{"compound": "Mg2Al2S5", "space_group": "P-3m1", "method": "r2SCAN+rVV10", "modulus of elasticity in shear [GPa]": 27, "E-modulus [GPa]": 67}
{"compound": "Cu₃ScSe₃", "space_group": "R3̄", "method": "DFT-r2SCAN", "volume per atom [Å³/atom]": 18.5}